DFT results

Formula & Space group & System & Method & Incompressibility [GPa] & observed \\
\hline
Pt & Fm-3m & - & DFT (r2SCAN) & 273 & bulk modulus 275.3 GPa \\
Na & I4/mmm & - & WC & 9 & Na (bcc, Im-3m): bulk modulus 6.4 GPa \\
simple cubic Sb & - & 0.5 GPa & WC & 67 & Sb (R-3m) at ambient pressure: bulk modulus 38.3 GPa (298 K) \\
Janus SnSSe & P3m1 & - & PBE+D3(BJ) & 35 & - \\